First-principles data

With HSE06 at r2SCAN's lattice, we obtain for a Fe-on-Ga substitution adjacent to the Be interstitial (Fe_Ga–Be_i) in gallium(III) nitride (charge +1, Cs symmetry) a mean distance from Be to 2 N neighbours (for the defect's Be) of 1.648 Å.